ScZn2 [P63/mmc], neutral Sc-on-Zn antisite (12-fold site), 36-atom cell, Zn-rich
functional: r2SCAN
formation enthalpy: 2.09 eV